{"compound": "amorphous InGaO_x (In/Ga = 3/1)", "system": "O atom (bonded to 2 In and 1 Ga at 1.85 to 2.16 Å), undefected host, quenched structure no. 6", "method": "HSE06 on r²SCAN geometries", "remark": "such values missed their lab check; a learned potential made the glass", "electric quadrupole coupling constant C_Q of the O-17 nucleus [MHz]": 5.32}
{"compound": "amorphous InZnO_x (In/Zn = 5/1)", "system": "O atom (bonded to 3 In and 1 Zn; 3.71 Å from the defect) at an O vacancy (charge 0; the missing O was bonded to 3 In; nearest metals In at 1.8 Å, In at 1.9 Å, In at 2.2 Å, Zn at 3.4 Å and Zn at 3.5 Å)", "method": "HSE06 on r²SCAN geometries", "remark": "such values missed their lab check; a learned potential made the glass; it may ionize in a larger cell; includes a lasting rearrangement of the glass", "electric quadrupole coupling constant C_Q of the O-17 nucleus [MHz]": 2.02}
{"compound": "amorphous InZnO_x (In/Zn = 2/1)", "system": "O atom (bonded to 4 Zn at 1.91 to 2.01 Å), undefected host, quenched structure no. 8", "method": "DFT-r2SCAN", "remark": "such values missed their lab check; a learned potential made the glass", "electric quadrupole coupling constant C_Q of the O-17 nucleus [MHz]": 2.40, "quadrupolar asymmetry parameter ηQ": 0.80}
{"compound": "amorphous GaZnO_x (Ga/Zn = 2/1)", "system": "O atom (bonded to 2 Ga and 2 Zn; 3.70 Å from the defect) at interstitial H (charge +1; as a hydroxyl; nearest metals Ga at 2.3 Å, Zn at 2.4 Å, Ga at 2.5 Å, Ga at 2.5 Å and Zn at 2.6 Å)", "method": "LAK on r²SCAN geometries", "remark": "such values missed their lab check; a learned potential made the glass", "electric quadrupole coupling constant C_Q of the O-17 nucleus [MHz]": 3.39}
{"compound": "amorphous In-Ga-Zn oxide (In:Ga:Zn = 2:1:3)", "system": "O atom (bonded to 1 In, 1 Ga and 2 Zn; 3.65 Å from the defect) at interstitial H (charge +1; as a hydroxyl; nearest metals Zn at 2.4 Å, Zn at 2.4 Å, In at 2.5 Å, In at 2.6 Å and In at 2.7 Å)", "method": "HSE06 on r²SCAN geometries", "remark": "such values missed their lab check; a learned potential made the glass; the sign means little, as η is near 1", "electric quadrupole coupling constant C_Q of the O-17 nucleus [MHz]": 1.84}
{"compound": "amorphous Ga2O3", "system": "O atom (bonded to 3 Ga at 1.84 to 1.94 Å), defect-free, quenched sample 6", "method": "DFT-r2SCAN", "remark": "such values missed their lab check; a learned potential made the glass", "electric quadrupole coupling constant C_Q of the O-17 nucleus [MHz]": 3.64, "quadrupolar asymmetry parameter ηQ": 0.39}
{"compound": "amorphous GaZnO_x (Ga/Zn = 1/2)", "system": "O atom (bonded to 1 Ga and 2 Zn; 2.92 Å from the defect) at interstitial H (charge -1; as H on metal; nearest metals Zn at 1.7 Å, Ga at 1.8 Å, Ga at 2.7 Å, Zn at 2.8 Å and Zn at 3.0 Å)", "method": "DFT-r2SCAN", "remark": "such values missed their lab check; a learned potential made the glass; usually not the lowest form at this charge; includes a lasting rearrangement of the glass", "electric quadrupole coupling constant C_Q of the O-17 nucleus [MHz]": 4.09, "quadrupolar asymmetry parameter ηQ": 0.57}
{"compound": "amorphous InZnO_x (In/Zn = 1/1)", "system": "O atom (bonded to 2 In and 2 Zn at 2.08 to 2.12 Å), undefected host, quenched structure no. 5", "method": "HSE06 on r²SCAN geometries", "remark": "such values missed their lab check; a learned potential made the glass", "electric quadrupole coupling constant C_Q of the O-17 nucleus [MHz]": 2.67}
{"compound": "amorphous GaZnO_x (Ga/Zn = 1/1)", "system": "O atom (bonded to 1 Ga and 2 Zn; 3.71 Å from the defect) at an O vacancy holding two H (charge 0; as two H on metals; the missing O was bonded to 2 Ga and 1 Zn; nearest metals Ga at 1.8 Å, Ga at 2.1 Å, Zn at 2.1 Å, Ga at 3.5 Å and Zn at 3.7 Å)", "method": "HSE06 on r²SCAN geometries", "remark": "such values missed their lab check; a learned potential made the glass", "electric quadrupole coupling constant C_Q of the O-17 nucleus [MHz]": 4.53}
{"compound": "amorphous InGaO_x (In/Ga = 2/1)", "system": "O atom (bonded to 1 In and 2 Ga; 2.70 Å from the defect) at an O vacancy holding two H (charge 0; as two H on metals; the missing O was bonded to 2 In and 2 Ga; nearest metals In at 1.9 Å, Ga at 2.1 Å, In at 2.1 Å, Ga at 2.9 Å and Ga at 3.4 Å)", "method": "DFT-r2SCAN", "remark": "such values missed their lab check; a learned potential made the glass; includes a lasting rearrangement of the glass", "electric quadrupole coupling constant C_Q of the O-17 nucleus [MHz]": -4.59, "quadrupolar asymmetry parameter ηQ": 0.89}
{"compound": "amorphous In-Zn oxide (In:Zn = 1:3)", "system": "O atom (bonded to 4 Zn at 1.88 to 1.99 Å) (the higher in coupling of 2 such), defect-free, quenched sample 6", "method": "DFT-r2SCAN", "remark": "such values missed their lab check; a learned potential made the glass; the sign means little, as η is near 1", "electric quadrupole coupling constant C_Q of the O-17 nucleus [MHz]": 1.93, "quadrupolar asymmetry parameter ηQ": 0.91}
{"compound": "amorphous InGaO_x (In/Ga = 1/1)", "system": "O atom (bonded to 2 In and 1 Ga; 2.38 Å from the defect) at interstitial H (charge -1; as H on metal; nearest metals Ga at 1.7 Å, In at 1.8 Å, Ga at 2.7 Å, In at 3.1 Å and Ga at 3.3 Å)", "method": "DFT-r2SCAN", "remark": "such values missed their lab check; a learned potential made the glass; usually not the lowest form at this charge; includes a lasting rearrangement of the glass", "electric quadrupole coupling constant C_Q of the O-17 nucleus [MHz]": 4.90, "quadrupolar asymmetry parameter ηQ": 0.55}
{"compound": "amorphous In-Ga-Zn-O (In:Ga:Zn = 4:1:1)", "system": "O atom (bonded to 2 In, 1 Ga and 1 Zn; 3.11 Å from the defect) at an O vacancy (charge +2; the missing O was bonded to 2 In and 1 Ga; nearest metals In at 2.0 Å, Ga at 2.1 Å, In at 2.7 Å, Zn at 3.1 Å and Ga at 3.1 Å)", "method": "HSE06 on r²SCAN geometries", "remark": "such values missed their lab check; a learned potential made the glass", "electric quadrupole coupling constant C_Q of the O-17 nucleus [MHz]": 1.84}
{"compound": "amorphous InGaO_x (In/Ga = 1/2)", "system": "O atom (bonded to 2 In and 1 Ga; 2.99 Å from the defect) at an O vacancy holding two H (charge 0; as two H on metals; the missing O was bonded to 2 In and 1 Ga; nearest metals Ga at 1.9 Å, Ga at 2.7 Å, In at 2.9 Å, Ga at 3.2 Å and In at 3.3 Å)", "method": "DFT-r2SCAN", "remark": "such values missed their lab check; a learned potential made the glass", "electric quadrupole coupling constant C_Q of the O-17 nucleus [MHz]": 5.43, "quadrupolar asymmetry parameter ηQ": 0.19}
{"compound": "amorphous In-Zn oxide (In:Zn = 1:5)", "system": "O atom (bonded to 1 In and 3 Zn; 3.73 Å from the defect) at interstitial H (charge -1; as H on metal; nearest metals Zn at 1.7 Å, Zn at 1.7 Å, Zn at 1.9 Å, Zn at 3.1 Å and Zn at 3.2 Å)", "method": "HSE06 on r²SCAN geometries", "remark": "such values missed their lab check; a learned potential made the glass; usually not the lowest form at this charge; the sign means little, as η is near 1", "electric quadrupole coupling constant C_Q of the O-17 nucleus [MHz]": -0.97}
{"compound": "amorphous In-Ga-Zn-O (In:Ga:Zn = 1:4:1)", "system": "O atom (bonded to 3 Ga at 1.82 to 1.97 Å), undefected host, quenched structure no. 8", "method": "DFT-r2SCAN", "remark": "such values missed their lab check; a learned potential made the glass", "electric quadrupole coupling constant C_Q of the O-17 nucleus [MHz]": 4.04, "quadrupolar asymmetry parameter ηQ": 0.22}
{"compound": "amorphous In-Ga-Zn-O (In:Ga:Zn = 3:2:1)", "system": "O atom (bonded to 3 In and 1 Ga; 3.22 Å from the defect) at an O vacancy (charge 0; the missing O was bonded to 1 In, 2 Ga and 1 Zn; nearest metals Ga at 1.8 Å, In at 1.8 Å, Zn at 2.5 Å, Ga at 2.5 Å and Ga at 3.5 Å)", "method": "HSE06 on r²SCAN geometries", "remark": "such values missed their lab check; a learned potential made the glass", "electric quadrupole coupling constant C_Q of the O-17 nucleus [MHz]": 2.39}
{"compound": "amorphous In-Ga-Zn-O (In:Ga:Zn = 2:3:1)", "system": "O atom (bonded to 2 In and 1 Ga; to 3 In and 1 Ga without the defect; 3.40 Å from the defect) at interstitial H (charge +1; as a hydroxyl; nearest metals Ga at 2.4 Å, In at 2.5 Å, Ga at 2.5 Å, Ga at 2.8 Å and Ga at 3.0 Å)", "method": "LAK on r²SCAN geometries", "remark": "such values missed their lab check; a learned potential made the glass; includes a lasting rearrangement of the glass", "electric quadrupole coupling constant C_Q of the O-17 nucleus [MHz]": -3.49}
{"compound": "amorphous In-Ga-Zn oxide (In:Ga:Zn = 10:1:1)", "system": "O atom (bonded to 4 In; 3.83 Å from the defect) at an O vacancy holding one H (charge -1; as H on metal; the missing O was bonded to 3 In and 1 Ga; nearest metals In at 1.8 Å, Ga at 1.9 Å, In at 2.4 Å, In at 2.8 Å and In at 3.4 Å)", "method": "LAK on r²SCAN geometries", "remark": "such values missed their lab check; a learned potential made the glass; it may ionize in a larger cell; metals trap two of the electrons, and in HSE06 such forms are almost never as stable as charge +1", "electric quadrupole coupling constant C_Q of the O-17 nucleus [MHz]": 3.41}
{"compound": "amorphous In-Ga-Zn-O (In:Ga:Zn = 1:1:4)", "system": "O atom (bonded to 2 In and 1 Zn; 3.41 Å from the defect) at an O vacancy holding one H (charge -1; as H on metal; the missing O was bonded to 1 Ga and 2 Zn; nearest metals Zn at 1.4 Å, Ga at 1.8 Å, Zn at 2.0 Å, Zn at 3.4 Å and In at 3.6 Å)", "method": "LAK on r²SCAN geometries", "remark": "such values missed their lab check; a learned potential made the glass; it may ionize in a larger cell; metals trap two of the electrons, and in HSE06 such forms are almost never as stable as charge +1", "electric quadrupole coupling constant C_Q of the O-17 nucleus [MHz]": 5.47}
{"compound": "amorphous GaZnO_x (Ga/Zn = 5/1)", "system": "O atom (bonded to 4 Ga; 2.78 Å from the defect) at an O vacancy holding one H (charge +1; as H on metal; the missing O was bonded to 3 Ga; nearest metals Ga at 1.7 Å, Ga at 2.3 Å, Ga at 2.5 Å, Ga at 2.9 Å and Ga at 3.3 Å)", "method": "LAK on r²SCAN geometries", "remark": "such values missed their lab check; a learned potential made the glass", "electric quadrupole coupling constant C_Q of the O-17 nucleus [MHz]": -2.27}
{"compound": "amorphous InZnO_x (In/Zn = 1/2)", "system": "O atom (bonded to 1 In and 3 Zn; 3.86 Å from the defect) at interstitial H (charge -1; as H on metal; nearest metals Zn at 1.7 Å, In at 2.0 Å, Zn at 2.7 Å, In at 2.8 Å and Zn at 2.9 Å)", "method": "DFT-r2SCAN", "remark": "such values missed their lab check; a learned potential made the glass; usually not the lowest form at this charge; includes a lasting rearrangement of the glass", "electric quadrupole coupling constant C_Q of the O-17 nucleus [MHz]": 1.38, "quadrupolar asymmetry parameter ηQ": 0.75}
{"compound": "amorphous InGaZnO4 (cooled at 3 K/ps)", "system": "O atom (bonded to 1 In, 1 Ga and 2 Zn; 3.12 Å from the defect) at an O vacancy holding one H (charge -1; as H on metal; the missing O was bonded to 1 In, 1 Ga and 2 Zn; nearest metals Zn at 1.3 Å, Ga at 1.9 Å, Zn at 1.9 Å, In at 2.6 Å and Ga at 3.2 Å)", "method": "DFT-r2SCAN", "remark": "such values missed their lab check; a learned potential made the glass; it may ionize in a larger cell; metals trap two of the electrons, and in HSE06 such forms are almost never as stable as charge +1", "electric quadrupole coupling constant C_Q of the O-17 nucleus [MHz]": -1.40, "quadrupolar asymmetry parameter ηQ": 0.49}
{"compound": "amorphous GaZnO_x (Ga/Zn = 1/5)", "system": "O atom (bonded to 4 Zn; 3.58 Å from the defect) at an O vacancy holding one H (charge +1; as H on metal; the missing O was bonded to 2 Ga and 1 Zn; nearest metals Ga at 1.9 Å, Ga at 2.0 Å, Zn at 2.6 Å, Zn at 3.0 Å and Zn at 3.4 Å)", "method": "DFT-r2SCAN", "remark": "such values missed their lab check; a learned potential made the glass", "electric quadrupole coupling constant C_Q of the O-17 nucleus [MHz]": -1.56, "quadrupolar asymmetry parameter ηQ": 0.44}
{"compound": "amorphous In-Ga-Zn-O (In:Ga:Zn = 3:1:1)", "system": "O atom (bonded to 3 In; to 4 In without the defect; 1.82 Å from the defect) at interstitial H (charge -1; as a hydroxyl; nearest metals In at 2.7 Å, In at 2.7 Å, In at 2.7 Å, In at 2.8 Å and Ga at 3.1 Å)", "method": "DFT-r2SCAN", "remark": "such values missed their lab check; a learned potential made the glass; metals trap two of the electrons, and in HSE06 such forms are almost never as stable as charge +1; includes a lasting rearrangement of the glass", "electric quadrupole coupling constant C_Q of the O-17 nucleus [MHz]": -2.73, "quadrupolar asymmetry parameter ηQ": 0.74}
{"compound": "amorphous In-Ga-Zn-O (In:Ga:Zn = 2:1:2)", "system": "O atom (bonded to 3 In; 3.52 Å from the defect) at an O vacancy (charge 0; the missing O was bonded to 2 In and 1 Ga; nearest metals In at 1.5 Å, In at 2.0 Å, Ga at 2.1 Å, Ga at 3.2 Å and Zn at 3.4 Å)", "method": "DFT-r2SCAN", "remark": "such values missed their lab check; a learned potential made the glass", "electric quadrupole coupling constant C_Q of the O-17 nucleus [MHz]": 4.36, "quadrupolar asymmetry parameter ηQ": 0.24}
{"compound": "amorphous InGaO_x (In/Ga = 1/5)", "system": "O atom (bonded to 3 Ga; 3.99 Å from the defect) at an O vacancy holding two H (charge 0; as two H on metals; the missing O was bonded to 1 In and 2 Ga; nearest metals Ga at 2.0 Å, In at 2.0 Å, Ga at 2.4 Å, Ga at 3.0 Å and Ga at 3.2 Å)", "method": "DFT-r2SCAN", "remark": "such values missed their lab check; a learned potential made the glass", "electric quadrupole coupling constant C_Q of the O-17 nucleus [MHz]": 6.00, "quadrupolar asymmetry parameter ηQ": 0.06}
{"compound": "amorphous In-Ga-Zn-O (In:Ga:Zn = 1:2:1)", "system": "O atom (bonded to 1 In, 2 Ga and 1 Zn; 2.98 Å from the defect) at interstitial H (charge -1; as H on metal; nearest metals Ga at 1.5 Å, Zn at 2.3 Å, Ga at 3.1 Å, Ga at 3.2 Å and Ga at 3.2 Å)", "method": "HSE06 on r²SCAN geometries", "remark": "such values missed their lab check; a learned potential made the glass; usually not the lowest form at this charge", "electric quadrupole coupling constant C_Q of the O-17 nucleus [MHz]": 2.67}